According to HISS, hydrogen interstitial close to the amorphous Al2O3/amorphous Si3N4 interface (distance to interface 2 = 2.3 Å, in a-Si3N4, CN(N) = 1 at q = +1, CN(Al) = 1 and CN(Si) = 1 at q = -1) (remark: one site in one model; a metastable level in HSE06; the H stays a proton, with its electrons on the stack's own atoms; the same calculation in HSE06 missed its lab check) has a defect level (+1/0) above E_V of a-Si3N4 of 4.33 eV.
According to HISS, Si interstitial near the SiO2/Si3N4 interface (1.8 Å into the amorphous SiO2 from interface 1, bonded to 1 N + 2 O + 1 Si at charge +2, bonded to 2 O + 2 Si at charge 0) (remark: one site in one model; a metastable level in HSE06; includes a wider rearrangement of the stack; the defect moves or rebonds away from this site; not converged with the cell's size; the same calculation in HSE06 missed its lab check) has a defect level (+2/+1) above E_V of a-Si3N4 of 2.35 eV.